Calculated properties

Formula, Symmetry, System, Functional, Remark, Result
amorphous In-Ga-Zn-O (In:Ga:Zn = 1:4:1), -, "O atom (bonded to 3 Ga; 2.97 Å from the defect) at interstitial H (charge +1; as a hydroxyl; nearest metals Zn at 2.4 Å, Ga at 2.6 Å, In at 2.7 Å, Ga at 2.9 Å and Ga at 3.3 Å)", LAK on r2SCAN geometries, such values missed their lab check; a learned potential made the glass, ¹⁷O quadrupole coupling constant (C_Q) 4.94 MHz
amorphous In-Ga-Zn-O (In:Ga:Zn = 2:1:3), -, "In atom (bonded to 6 O at 2.18 to 2.24 Å), defect-free, quenched sample 4", LAK on r2SCAN geometries, "such values missed their lab check, which had only other elements; a learned potential made the glass; the sign means little, as η is near 1", ¹¹⁵In NMR quadrupolar coupling parameter C_Q -129 MHz
bilayer of ZrSSe (Se-Zr-S from the bottom) on ZrSSe (S-Zr-Se from the bottom) in AbC BcA stacking, -, "sites lettered from the bottom, anions in capitals", optB86b-vdW, not checked against measurements; sensitive to the choice of valence shells, ΔE relative to AbC AbC stacking 34.42 meV per unit cell; interlayer gap Δz between the interfacial atomic planes 3.171 Å
amorphous In-Ga-Zn-O (In:Ga:Zn = 1:1:2), -, "O atom (neighbours Ga at 1.91 Å (which has 4 O), Ga at 1.98 Å (4 O), In at 2.19 Å (5 O), In at 2.26 Å (6 O); 2.0 Å from the defect) at an O vacancy (charge +2; the missing O was bonded to 1 In and 2 Ga; nearest metals Ga at 1.8 Å, In at 2.4 Å, Ga at 2.7 Å, Ga at 3.2 Å and In at 3.6 Å)", HSE06 ΔSCF on r2SCAN geometries, "not checked against measurements; a learned potential made the glass; without the cell's charged background, about 0.2 eV higher per unit of positive charge", O 1s XPS binding energy shift vs. the mean over O atoms in the defect-free film 1.04 eV
an Al vacancy near the interface of SiO2 on the polar faces of Al0.25Ga0.75N, -, "3.9 Å into the Al0.25Ga0.75N from interface 2, the N face, (000-1), of Al0.25Ga0.75N against SiO2, at a site bonded to 4 N", hybrid DFT (HSE06), one site in one model; the defect moves or rebonds away from this site, "M_tot (spin) for charge state +3 0.00 Bohr magnetons; d(N–N), shortest across the vacancy in the +3 charge state 1.26 Å"
SiO2/Si(001) structure after nitridation, -, added Cl atom (bonded to 1 Si at 2.00 Å; 5.1 Å into the amorphous SiO2 from the interface) at a Si dangling bond (backed by three O) with added Cl (charge 0; 5.7 Å into the amorphous SiO2 from the interface) in a stack, PBEsol ΔSCF on HSE06 geometries, atoms' shifts narrowly missed their lab check; one small model of the interface, "Cl 2p3/2 BE (vs. Si VBM, calibrated to one measured peak) 199.85 eV"
amorphous indium gallium oxide with an atomic In:Ga ratio of 1:5, -, "Ga atom (bonded to 5 O; 3.69 Å from the defect) at interstitial H (charge -1; as H on metal; nearest metals Ga at 1.5 Å, Ga at 2.6 Å, Ga at 2.7 Å, In at 2.8 Å and Ga at 3.1 Å)", HSE06 on r2SCAN geometries, such values missed their lab check; a learned potential made the glass; usually not the lowest form at this charge; includes a lasting rearrangement of the glass, C_Q (e²qQ/h) of ⁷¹Ga -24.0 MHz
ZnTe, F-43m, "P on Te's site next to interstitial H, charge 0, C3v symmetry, local vibrational mode: the 2nd highest of 7 found about its light atoms, a bend or wag of H across its bond to P, 2-fold degenerate", DFT (r2SCAN), "the defect has a further local mode, which wasn't calculated", proportion of the vibrational mode's kinetic energy localised on the hydrogen of the defect 0.92; proportion of the vibrational mode's kinetic energy localised on the phosphorus of the defect 0.07